DFT results

[r2SCAN molecular dynamics] rearranged form of amorphous HfO2 with F, then modified (added HF: 3.3 per nm²), recoil ejection of OH from the surface, recoil: 8.114 eV to whole OH, direction: outward normal, O-Hf bonds to surface: 3, depth of group's O below highest atom: 3.07 Å, cell: 1.19 nm², temperature: 0 K, one trajectory (remark: a learned potential made the glass): gain in potential energy (at 5.74 fs) = 1.10 eV, gain in potential energy (at 12.19 fs) = 3.15 eV, gain in potential energy (at 18.68 fs) = 4.56 eV, gain in potential energy (at 29.12 fs) = 5.44 eV, gain in potential energy (at 42.58 fs) = 6.60 eV, gain in potential energy (at 58.92 fs) = 6.66 eV
[r2SCAN molecular dynamics] Si(100)-(2×1) with Br-saturated dimers (1 Br on each dimer Si), one impact of a neutral 75 eV Ar atom, vertical incidence, aimed 0.1 Å from the highest Si, line passing 0.77 Å from an Br at z = +2.1 Å and 0.10 Å from an Si at z = 0 (z up from the top), slab 0 K, depth below the host's top atom, negative above (remark: the total energy wasn't well conserved; one trajectory, not a mean): gain in potential energy (at 0.7 fs) = -0.01 eV, gain in potential energy (at 4.1 fs) = 0.04 eV, gain in potential energy (at 7.5 fs) = 0.73 eV, gain in potential energy (at 11 fs) = 5.32 eV, gain in potential energy (at 14.7 fs) = 23.87 eV, gain in potential energy (at 17.4 fs) = 35.14 eV
[r2SCAN molecular dynamics] bare (100) face of Mo, recoil ejection of Mo from the surface, Mo PKA (outermost, 9 Mo–Mo bonds to the surface), E_PKA = 6.766 eV at 0° to the outward normal, 0.79 nm² cell, 0 K, 1 trajectory: gain in potential energy (at 167.36 fs) = 5.87 eV, gain in potential energy (at 209.36 fs) = 6.05 eV, gain in potential energy (at 269.36 fs) = 6.06 eV
[r2SCAN molecular dynamics] α-quartz (SiO2) (0001) with 9.7 geminal silanols per nm² and 2.8 per nm² of added HCl, one impact of a neutral 25 eV Ar atom, incident along the normal, on a line that passes 1.88 Å from Cl 2.1 Å above the top and 0.48 Å from H 0.6 Å above the top, slab at 0 K, depths below the host's highest atom, negative above it (remark: the total energy wasn't well conserved; one trajectory, not a mean): gain in potential energy (at 365.9 fs) = 6.66 eV, gain in potential energy (at 446.7 fs) = 5.36 eV